DFT results

The etch step (*O)3Si(OH) + HF(g) + HF(g) → (*O)2SiF(OH) + *OH + HF(g) (HF breaking the Si-O back bond, with a second HF as the proton's relay) on TMS-functionalized amorphous SiO2 with 2.1 O-TMS groups/nm² and 2.1 OH groups/nm² (reaction site: Si, initial bonds to O: 1.60, 1.61, 1.62 and 1.65 Å, bond broken: 1.60 Å, cell area: 1.45 nm²) was studied in rev-vdW-DF2//r2SCAN+rVV10 (remark: r2SCAN+rVV10 missed its lab check on barriers; a higher saddle may lie on the way; one patch of a glass that a learned potential made; one site of one small amorphous model), where its activation barrier (from the adsorbed state) equals 1.39 eV, its transition-state energy (relative to the separated reactants) equals 0.35 eV and its reverse barrier (from the adsorbed products) equals 0.26 eV.